Computed values

Cs2LiNbSe4 (space group Fddd) was studied in HSE06, where its theoretical least direct gap equals 2.69 eV.
Measurements on SnO2 (P42/mnm) find a band gap of 3.6 eV (rutile, single crystal). rutile SnO2 (space group P42/mnm) was studied in r2SCAN+rVV10, where its theoretical least direct gap equals 1.82 eV.
SrEr2O4 (space group Pnma) was studied in HSE06 (remark: 4f levels left out), where its theoretical least direct gap equals 5.33 eV.
LaScTeO6 (space group P-31c) was studied in HSE06, where its theoretical least direct gap equals 5.45 eV.
Within HSE06, MgCN2 (space group R-3m) is found to have a theoretical least direct gap of 5.90 eV.
Within HSE06, KNaLaTaO5 (space group P4/nmm) is found to have a theoretical least direct gap of 5.21 eV.
Within HSE06, ZnGa3ON3 (space group Pmn21) is found to have a theoretical least direct gap of 2.78 eV and a theoretical band gap with spin-orbit coupling of 2.77 eV.
Within HSE06, ordered Ga0.5Al0.5N (space group Pmc21) is found to have a theoretical least direct gap of 4.38 eV.
ZnBeSe2 (space group I-42d) was studied in HSE06, where its theoretical least direct gap equals 3.58 eV and its theoretical band gap with spin-orbit coupling equals 3.44 eV.
Experiment gives SrTa2O6 (Pnma) a band gap of 4.4 eV (orthorhombic). SrTa2O6 (space group Pnma) was studied in r2SCANh, where its theoretical least direct gap equals 4.68 eV, its theoretical band gap with spin-orbit coupling equals 4.65 eV, its density equals 7.68 g/cm³ and its energy above competing phases equals -30 meV/atom.
InTeS (space group P21) was studied in HSE06, where its theoretical least direct gap equals 1.26 eV.
Within HSE06, HfZrSeS5 (space group Pm) is found to have a theoretical least direct gap of 1.90 eV.
Within HSE06, Ca2V2O7 (space group P-1) is found to have a theoretical least direct gap of 4.97 eV.
Within r²SCAN, K3Ca2Cl7 (space group Cmc21) is found to have a theoretical least direct gap of 6.11 eV.
RbSm2CuSe4 (space group Cmcm) was studied in HSE06 (remark: 4f levels left out), where its theoretical least direct gap equals 1.86 eV.
Cu2CdIn2Se5 (space group C2221) was studied in HSE06, where its theoretical least direct gap equals 0.82 eV.
Cd2SnSiP4 (space group I-4) was studied in HSE06, where its theoretical least direct gap equals 2.03 eV and its theoretical band gap with spin-orbit coupling equals 2.02 eV.
Within HSE06, Pb3GeS4 (space group Pmn21) is found to have a theoretical least direct gap of 1.26 eV.
Tl4ThSe4 (space group C2/m) was studied in HSE06+D3, where its theoretical least direct gap equals 1.93 eV, its density equals 8.48 g/cm³ and its energy above competing phases equals -16 meV/atom.
Within HSE06, CrSiSe3 (space group R-3) is found to have a theoretical least direct gap of 2.37 eV.
Within HSE06+D3, HfBr2 (space group R3m) is found to have a theoretical least direct gap of 2.02 eV, a density of 8.17 g/cm³ and an energy above competing phases of 9 meV/atom.
ordered Mg0.2Cd0.8Se (space group I-4) was studied in HSE06, where its theoretical least direct gap equals 1.94 eV.
Within HSE06, Al6WO12 (space group R-3) is found to have a theoretical least direct gap of 4.71 eV and a theoretical band gap with spin-orbit coupling of 4.56 eV.
Within HSE06, AgInTeSe (space group I212121) is found to have a theoretical least direct gap of 0.95 eV and a theoretical band gap with spin-orbit coupling of 0.77 eV.
Within HSE06, Sr2GaTaO6 (space group I4/m) is found to have a theoretical least direct gap of 5.70 eV.
Within r2SCAN+rVV10, KCdSb (space group P4/nmm) is found to have a theoretical least direct gap of 0.07 eV.
Within HSE06, Lu6Ge4O17 (space group P2/c) is found to have a theoretical least direct gap of 5.38 eV, a theoretical band gap with spin-orbit coupling of 5.36 eV, a density of 7.24 g/cm³ and an energy above competing phases of -8 meV/atom.
HgGa2Se2 (space group R-3m) was studied in HSE06, where its theoretical least direct gap equals 1.72 eV and its theoretical band gap with spin-orbit coupling equals 1.68 eV.
MgSnP2 (space group I-42d) was studied in HSE06, where its theoretical least direct gap equals 2.13 eV, its theoretical band gap with spin-orbit coupling equals 2.11 eV, its density equals 3.41 g/cm³ and its energy above competing phases equals -3 meV/atom.
Hg2GeSiP4 (space group I-4) was studied in HSE06, where its theoretical least direct gap equals 1.43 eV, its density equals 5.98 g/cm³ and its energy above competing phases equals 0 meV/atom.
alpha-HIO3 was studied in HSE06, where its theoretical least direct gap equals 4.60 eV.
La3AlO6 (space group Cmc21) was studied in r2SCANh, where its theoretical least direct gap equals 5.63 eV, its theoretical band gap with spin-orbit coupling equals 5.61 eV, its density equals 5.79 g/cm³ and its energy above competing phases equals 24 meV/atom.